DFT results

Q: What does r²SCAN+rVV10 give for HgAlSiAs3(011) in C222, no. 21?
A: The surface energy σ is 0.7 J/m^2.

Task: estimate the r²SCAN result for the (201) surface of BaCaSc2O5 in P4/mmm.
Answer: surface energy σ 1.1 J/m^2

Task: estimate the r²SCAN result for KLi2P(001) in Pmmn, no. 59.
Answer: surface energy σ 0.4 J/m^2

Task: estimate the r²SCAN result for NaYPt6Ag2B2(0001) in P6/mmm, no. 191.
Answer: surface energy σ 1.1 J/m^2

Task: estimate the r²SCAN+rVV10 result for Li2MgCl4(121) in Imma, no. 74.
Answer: surface energy σ 0.4 J/m^2

Q: What does r²SCAN give for the (20-1) surface of ZnAl16Sn7O32 in Pm (remark: may be polar)?
A: The surface energy σ is 1.2 J/m^2.

Q: What does r²SCAN+rVV10 give for the (100) surface of Cs2AgNdCl6 in Fm-3m?
A: The surface energy σ is 0.3 J/m^2.

Q: What does GGA-PBEsol give for BiPd2RhTe2(010) in Pnma, no. 62?
A: The surface energy σ is 0.7 J/m^2.

Task: estimate the r²SCAN result for the (001) surface of Mn5GeSi2 in Cmcm.
Answer: surface energy σ 1.5 J/m^2

Q: What does GGA-PBEsol give for ZrWMo(121) in Imma, no. 74?
A: The surface energy σ is 3.0 J/m^2.

Task: estimate the r²SCAN+rVV10 result for the (131) surface of SO2F2 in Fmm2.
Answer: surface energy σ 0.1 J/m^2

Q: What does r²SCAN give for IrPt3Sb4(10-11) in P-3m1, no. 164?
A: The surface energy σ is 0.8 J/m^2.

Task: estimate the r²SCAN result for Hg6Si2O7(11-1) in C2/m, no. 12.
Answer: surface energy σ 0.4 J/m^2

Task: estimate the r²SCAN result for Ca2DyTaO6(110) in P2_1/c, no. 14.
Answer: surface energy σ 1.3 J/m^2

Task: estimate the r²SCAN result for ZrVCu4(110) in F-43m, no. 216.
Answer: surface energy σ 2.0 J/m^2

Task: estimate the r²SCAN result for the (02-1) surface of NiGa16TiSn6O40 in P1 (no spin) (remark: may be polar).
Answer: surface energy σ 1.1 J/m^2